DFT results

Q: What does r2SCAN meta-GGA give for RbBO₂ [R3̄c, rhombohedral]?
A: The √⟨u_c²⟩ of Rb at 298 K is 0.151 Å, the Rb RMS displacement ⊥ c at 298 K is 0.134 Å, the √⟨u_c²⟩ of B at 298 K is 0.151 Å, the B RMS displacement ⊥ c at 298 K is 0.107 Å, the √⟨u_c²⟩ of O at 298 K is 0.189 Å and the O RMS displacement ⊥ c at 298 K is 0.113 Å.

Q: What does r2SCAN+U+rVV10 give for MoF₅ [Pbcm, orthorhombic]?
A: The rms vibrational amplitude of molybdenum along a single axis at T = 0 K is 0.044 Å and the rms vibrational amplitude of fluorine along a single axis at T = 0 K is 0.077 Å.